With HSE06, we obtain for Cu substituting for Cd (site 1 of 2) in MgCd2ZnO4 (space group P3m1) (1 in 8) a theoretical gap between filled and empty levels of 0.000 eV.

Calculations on Sb substituting for S (next to 3 Hg and 1 Zn) in MgHgZn2S4 (space group P3m1) (1 in 16) with PBE (remark: doubtful: the moment doesn't fit the electron count, so bands are partly filled on this k-mesh) yield a theoretical gap between filled and empty levels of 0.000 eV.

With PBEsol, we obtain for Ir2ZnB2 (space group I4/mmm) a theoretical gap between filled and empty levels of 0.000 eV.

With HSE06@PBE, we obtain for a N-on-O substitution (next to 1 Si) in HfSn2SiO8 (space group Cmmm) (substituted fraction x = 1/16) a theoretical gap between filled and empty levels of 3.008 eV, a net spin moment of the cell of 1 μB and a largest spin moment on one atom of 0.292 μB.

With rVV10, we obtain for TeSe (space group P2) a theoretical gap between filled and empty levels of 0.000 eV.

With PBEsol, we obtain for the neutral H interstitial in ordered Ge0.9Si0.1 (space group R3m) (cell size N_atoms = 40) a theoretical gap between filled and empty levels of 0.000 eV.

Calculations on neutral Mg on the Fe site in MgFe2O4 (space group I4_1/amd) (cell size N_atoms = 28) with PBEsol (remark: doubtful: the moment doesn't fit the electron count, so bands are partly filled on this k-mesh) yield a theoretical gap between filled and empty levels of 0.000 eV.

With PBEsol, we obtain for ordered Sn0.125Si0.375Ge0.5 (space group P1) a theoretical gap between filled and empty levels of 0.164 eV.

Calculations on the neutral O interstitial in Ca3PbF8 (space group Pm-3m) (cell size N_atoms = 24) with r2SCAN yield a theoretical gap between filled and empty levels of 2.791 eV.

With LDA, we obtain for a neutral Ga vacancy (site 3 of 4) in Ga2TeSe (space group P3m1) (32-atom cell) a theoretical gap between filled and empty levels of 0.000 eV.

With r²SCAN+rVV10, we obtain for a P-on-S substitution in ordered WS0.5Se0.5Te (space group P3m1) (substituted fraction x = 1/4) (remark: doubtful: the moment doesn't fit the electron count, so bands are partly filled on this k-mesh) a theoretical gap between filled and empty levels of 0.000 eV.

With RPBE, we obtain for C substituting for N (site 3 of 4) in Y6InAlN8 (space group C2/m) (12.5% C) a theoretical gap between filled and empty levels of 0.000 eV.

With PBE, we obtain for an As-on-Se substitution (site 1 of 4) in a sheet of Sn2GeS2Se4 (x_As = 12.5%) a theoretical gap between filled and empty levels of 0.000 eV.

Calculations on a Si-on-As substitution in ordered In2.5Ga0.5N2As (space group P31m) (substituted fraction x = 1/6) with PBEsol+D3 yield a theoretical gap between filled and empty levels of 0.000 eV.

Calculations on neutral Sb on the In site in ordered In0.5Al0.5Sb (space group P-4m2) (cell size N_atoms = 32) with PBEsol yield a theoretical gap between filled and empty levels of 0.000 eV.

Calculations on a P-on-C substitution (site 6 of 8) in HfSiC2 (space group P1) (substituted fraction x = 1/16) with LDA yield a theoretical gap between filled and empty levels of 0.000 eV.

Calculations on an Ag-on-Cd substitution (3-fold site) in KCd4P3 (space group R-3m) (25% Ag doping, -3% biaxial strain in the (0001) plane) with r²SCANh+D4 yield a theoretical gap between filled and empty levels of 0.000 eV.

With PBEsol, we obtain for a neutral Ge-on-Si antisite (next to 4 Ge) in Si4Ge3Sn (space group P3m1) (32-atom cell) a theoretical gap between filled and empty levels of 0.000 eV.

Calculations on a Bi-on-Sn substitution (site 4 of 4) in ordered SnS1.25Se0.75 (space group P3m1) (x_Bi = 25%) with r²SCAN+rVV10 yield a theoretical gap between filled and empty levels of 0.000 eV.

With rev-vdW-DF2, we obtain for neutral Hf on the Si site (6-fold site) in Hf3Si3P8 (space group C2) (cell size N_atoms = 28) a theoretical gap between filled and empty levels of 0.000 eV.

Calculations on a Zn-on-In substitution (site 2 of 2) in γ-InSe (substituted fraction x = 1/14) with LDA yield a theoretical gap between filled and empty levels of 0.000 eV.

With LDA, we obtain for a vanadium-on-Zr substitution in ZrS3 (space group P2_1/m) (25% V doping, +2% biaxial strain in the (001) plane) a theoretical gap between filled and empty levels of 0.333 eV.

Calculations on a neutral Ge vacancy defect (site 1 of 4) in GeSi2 (space group Cm) (cell size N_atoms = 36) with r2SCAN yield a theoretical gap between filled and empty levels of 0.000 eV.

With HSE03, we obtain for a N-on-O substitution (site 1 of 2) in TiO2 (space group Imma) (12.5% N doping, +3% biaxial strain in the (100) plane) a theoretical gap between filled and empty levels of 1.498 eV, a net spin moment of the cell of 1 μB and a largest spin moment on one atom of 0.603 μB.